- silicon carbide (P6_3mc), Be_Si at a 30° Si-core Shockley partial on the (0001) basal plane, 4H polytype, Burgers vector 1/3⟨1-100⟩, line along ⟨11-20⟩, glide plane (0001), core structure: glide set, with its core atoms paired along the line, one defect per 12.3 Å of line: r²SCAN (remark: this method missed its lab check in Si) segregation energy from the bulk (charge state -2) to the dislocation core (charge state 0), Fermi level at mid-gap, sign chosen so that positive means attraction 1.91 eV, defect–dislocation interaction energy at defect charge q = 0, with attraction counted as positive 3.57 eV, defect–dislocation interaction energy at defect charge q = -1, with attraction counted as positive 1.76 eV, defect–dislocation interaction energy at defect charge q = -2, with attraction counted as positive 0.32 eV